{"formula": "Cu6CoO8", "sg": "Fm-3m", "xc": "r2SCAN+U", "absorption of a small sphere in water (400 to 700 nm) [μm²/μm³]": 12, "absorption of a small sphere in water (700 to 1350 nm) [μm²/μm³]": 9.7}
{"formula": "K2TcF6", "sg": "P42/mnm", "xc": "r2SCAN", "magnetisation [T]": 0.21}